Simulation summary

* InGa3PSb3 (P1): r²SCAN cell length a 4.285 Å, lattice constant b 7.432 Å, c-axis lattice parameter 7.470 Å
* intermetallic La2Ir2Al3 (C2/m): HSE06 E_f -0.91 eV/atom